DFT results

LiMgSn [F-43m] | r²SCAN | formation energy -0.21 eV atom⁻¹